First-principles data

crystal & space group & system & functional & remark & result \\
\hline
ThPd2Si2 & - & (100) film, about 10 Å thick, with Fe for the outermost Pd & r²SCAN & doubtful & average DOS within approximately ±0.2 eV of the Fermi level 0.732 states/eV per atom \\
triclinic ordered Sn$_{0.25}$Ge$_{0.25}$Si$_{0.5}$O$_{2}$ & #1 & - & GGA-PBE & - & density 2.982 g/cm3; average nearest-neighbor distance ⟨d$_{NN}$⟩ 1.711 Å; unit cell dimension a 5.200 Å; lattice parameter b 5.242 Å; unit-cell edge length c 8.800 Å; mean Sn–neighbor distance (4 nearest neighbors) 1.958 Å \\
FeMoSi$_{2}$ & - & thin film exposing the (001) face, ca. 9 Å thick, in the ordered crystal's own setting & GGA-PBE & - & average DOS within approximately ±0.2 eV of the Fermi level 0.898 states/eV per atom; DOS spin polarization near E$_{F}$ -14.25 %; maximum spin magnetic moment on a single atom 1.472 μB \\
Ta5NbC6 & Pmmm & Mo substituting for Ta (site 3 of 3), 10% Mo & GGA-PBE & - & unit cell dimension a 3.163 Å; lattice parameter b 4.471 Å; unit-cell edge length c 9.485 Å; ⟨d$_{NN}$⟩ (dopant site, 6-fold coordination) 2.251 Å; volume change per atom -0.505 % \\